Simulation summary

crystal, case, functional, remark, result
oxidation of the Si-Si bond in the silicon cluster model Si(SiH₃)F₂-SiH₃ by H₂SO₅ in aqueous solution, "stepwise oxidation mechanism, with 3 additional explicit waters, etchant as a preformed complex at 1 M", r2SCAN-D4/SMD//B3LYP-D4, this method missed its lab check, "Gibbs energy of the intermediate relative to the separated reactants (adduct, 25 °C) 52.9 kJ/mol; Gibbs energy of the second transition state relative to the separated reactants (Si-O forms, Si-Si breaks, O-O breaks and H transfer, 25 °C) 45.0 kJ/mol; Gibbs energy of the product complex relative to the separated reactants (25 °C) -509.4 kJ/mol"
reaction of HCl with Si(OH)₃–OSiH₃ (model compound for SiO₂) that cleaves the Si–O linkage in aqueous solution, "extra explicit H2O: 3, etchant: 1 mol/L, preassociated, mechanism: associative", r2SCAN-D4/SMD//B3LYP-D4, this method missed its lab check; a structure keeps a stray imaginary mode, "Gibbs energy of the intermediate relative to the separated reactants (adduct, 25 °C) 79.8 kJ/mol"